DFT results

In experiments on AgBr (Fm-3m), the band gap is 2.6 eV (optical excitation energy). At the r²SCAN level, rock-salt AgBr in Fm-3m shows a theoretical band gap of 1.25 eV.
At the DFT-LDA level, Sn2Te3S in Cm (-3% biaxial strain in the (010) plane) shows a theoretical band gap of 0.00 eV.